compound & symmetry & theory & bulk modulus [GPa] \\
\hline
tetragonal Cu₂HgO₄ (copper mercury oxide) & I4₁/a & r²SCAN+U+rVV10 & 149 \\
orthorhombic FeCoB₂ (iron cobalt boride) & Pmc2₁ & r2SCAN & 278 \\
monoclinic Ca₄Hf₃Ta₂N₁₀ (calcium hafnium tantalum nitride) & C2/m & r2SCAN & 174 \\
MnPd12Bi3 & P4/mmm & r2SCAN & 146 \\
monoclinic Mn₃V₃O₈ (manganese vanadium oxide) & P2/c & r2SCAN & 173 \\
Cu6GaO8 & Immm & r²SCAN+U+rVV10 & 156 \\
monoclinic NaYBr₄ (sodium yttrium bromide) & P2/c & r2SCAN & 18 \\
trigonal intermetallic MgHg₂ & P3̄m1 & r²SCAN+U+rVV10 & 52 \\
orthorhombic AcSnGe (actinium tin germanide) & Cmmm & r2SCAN & 59 \\
orthorhombic BiNbO₄ (bismuth niobium oxide) & Pnna & r2SCAN & 88 \\
triclinic NaMgAl₁₃Te₂₀ (sodium magnesium aluminum telluride) & P1 & r²SCAN+rVV10 & 24 \\
tetragonal Mg₅Tl₂In₁₂Si₅As₄P₂₀ & I4̄ & r2SCAN & 69 \\
tetragonal BaNd₄Os₅Si₁₅ (barium neodymium osmium silicide) & I4 & r2SCAN & 118 \\
orthorhombic CsBa₃(CN₂)(N₃)F₄ & Cmme & r²SCAN+rVV10 & 46 \\
rhombohedral Cs₂Zr₉C₆Bi₂Te₂ & R3̄ & PBEsol & 46 \\
orthorhombic K₂MgO₂ (potassium magnesium oxide) & Ibam & r2SCAN & 50 \\